PBEsol (partly with r2SCAN force constants) + T-matrix and Boltzmann transport predicts that interstitial Ti in BN (F-43m) (neutral, 1e20 defects/cm³) (remark: the same calculation in r2SCAN missed its lab check; from a small supercell, whose images affect the defect strongly) has a lattice thermal conductivity at 300 K (with only the defect's force-constant change, as if it had no mass) of 359 W/(m K).
r2SCAN + T-matrix and Boltzmann transport predicts that C on the N site in beta-silicon nitride (No. 176) (2c (on the threefold axis) N site, charge +1, C relaxed off the site, no free-carrier scattering, 1e20 defects/cm³, averaged over directions) (remark: this method missed its lab check on dopants that give free carriers; this method makes the pure crystal's conductivity far too high) has a lattice thermal conductivity at 300 K (with only the defect's mass change) of 203 W/(m K).
r2SCAN + T-matrix and Boltzmann transport gives W on B's site in zinc-blende BP (F-43m) (neutral, 1 unpaired electron, 1e20 defects/cm³) (remark: this method missed its lab check; leaves out scattering by the defect's spin or reorientation; rough, as its electronic state depends on the k-points; the force constants are rough; sensitive to a small gap between the defect's levels) a lattice thermal conductivity at 300 K (free paths limited by boundaries to 20 nm) of 24.7 W/(m K), a lattice thermal conductivity at 300 K (free paths limited by boundaries to 100 nm) of 49.6 W/(m K) and a lattice thermal conductivity at 300 K (free paths limited by boundaries to 1000 nm) of 71.5 W/(m K).
PBEsol (partly with r2SCAN force constants) + T-matrix and Boltzmann transport predicts that C in an interstitial position in indium phosphide (InP) (neutral, 2 unpaired electrons, 1e20 defects/cm³) (remark: the same calculation in r2SCAN missed its lab check; leaves out scattering by the defect's spin or reorientation) has a lattice thermal conductivity at 300 K (with only the defect's force-constant change, as if it had no mass) of 19.4 W/(m K).
r2SCAN + T-matrix and Boltzmann transport predicts that Cr on the Si site in beta-silicon carbide (charge +1, 1 unpaired electron, no free-carrier scattering) (remark: this method missed its lab check on dopants that give free carriers; the defect's scattering is probably a little low; leaves out scattering by the defect's spin or reorientation; may not be converged in the phonon mesh) has a lattice thermal conductivity at 300 K (1e17 defects/cm³) of 504 W/(m K), a lattice thermal conductivity at 300 K (1e18 defects/cm³) of 496 W/(m K), a lattice thermal conductivity at 300 K (1e19 defects/cm³) of 438 W/(m K), a lattice thermal conductivity at 300 K (1e20 defects/cm³) of 281 W/(m K) and a lattice thermal conductivity at 300 K (1e21 defects/cm³) of 136 W/(m K).
PBEsol (partly with r2SCAN force constants) + T-matrix and Boltzmann transport predicts that interstitial F in alpha-Ga2O3 (R-3c) (charge -1, no free-carrier scattering, 1e20 defects/cm³) (remark: the same calculation in r2SCAN missed its lab check on dopants that give free carriers; the defect's scattering is probably a little low) has a lattice thermal conductivity at 300 K (perpendicular to c) of 14.0 W/(m K) and a lattice thermal conductivity at 300 K (along c) of 14.6 W/(m K).
HSE06 (partly with r2SCAN force constants) + T-matrix and Boltzmann transport predicts that a substitutional Ir dopant in germanium (Ge) (neutral, 1 unpaired electron, 1e20 defects/cm³) (remark: the same calculation in r2SCAN missed its lab check; leaves out scattering by the defect's spin or reorientation; from a small supercell, whose images affect the defect strongly) has a lattice thermal conductivity at 300 K (with only the defect's mass change) of 43.8 W/(m K) and a lattice thermal conductivity at 300 K (with only the defect's force-constant change) of 34.3 W/(m K).
HSE06 (partly with r2SCAN force constants) + T-matrix and Boltzmann transport predicts that Cr on the Zn site in zinc oxide (ZnO) (charge +2, 2 unpaired electrons, no free-carrier scattering, 1e20 defects/cm³, averaged over directions) (remark: the same calculation in r2SCAN missed its lab check on dopants that give free carriers; the defect's scattering is probably a little low; leaves out scattering by the defect's spin or reorientation) has a lattice thermal conductivity at 300 K (free paths limited by boundaries to 20 nm) of 9.02 W/(m K), a lattice thermal conductivity at 300 K (free paths limited by boundaries to 100 nm) of 16.9 W/(m K) and a lattice thermal conductivity at 300 K (free paths limited by boundaries to 1000 nm) of 28.5 W/(m K).
r2SCAN + T-matrix and Boltzmann transport gives Fe in an interstitial position in carbon (C) (No. 227) (charge +2, no free-carrier scattering) (remark: this method missed its lab check on dopants that give free carriers) a lattice thermal conductivity at 300 K (1e17 defects/cm³) of 2300 W/(m K), a lattice thermal conductivity at 300 K (1e18 defects/cm³) of 2040 W/(m K), a lattice thermal conductivity at 300 K (1e19 defects/cm³) of 1140 W/(m K) and a lattice thermal conductivity at 300 K (1e20 defects/cm³) of 343 W/(m K).
r2SCAN + T-matrix and Boltzmann transport gives Ca on the In site in bixbyite indium oxide (C2-symmetric In site, charge +1, no free-carrier scattering, 1e20 defects/cm³) (remark: this method missed its lab check on dopants that give free carriers; the defect's scattering is probably a little low) a lattice thermal conductivity at 300 K (with only the defect's force-constant change) of 10.9 W/(m K).
PBEsol (partly with r2SCAN force constants) + T-matrix and Boltzmann transport predicts that Y on the Ga site in gallium antimonide (GaSb) (neutral, Y relaxed off the site, like an interstitial beside a vacancy, 1e20 defects/cm³) (remark: the same calculation in r2SCAN missed its lab check; from a small supercell, whose images affect the defect strongly; the host's gap nearly or wholly closes in this functional) has a lattice thermal conductivity at 300 K (with only the defect's mass change) of 29.0 W/(m K) and a lattice thermal conductivity at 300 K (with only the defect's force-constant change) of 9.31 W/(m K).
HSE06 (partly with r2SCAN force constants) + T-matrix and Boltzmann transport gives Pd on the Ga site in gallium nitride (GaN) (neutral, 3 unpaired electrons, averaged over directions) (remark: the same calculation in r2SCAN missed its lab check; leaves out scattering by the defect's spin or reorientation) a lattice thermal conductivity at 300 K (1e17 defects/cm³) of 238 W/(m K), a lattice thermal conductivity at 300 K (1e18 defects/cm³) of 235 W/(m K), a lattice thermal conductivity at 300 K (1e19 defects/cm³) of 209 W/(m K), a lattice thermal conductivity at 300 K (1e20 defects/cm³) of 130 W/(m K) and a lattice thermal conductivity at 300 K (1e21 defects/cm³) of 54.8 W/(m K).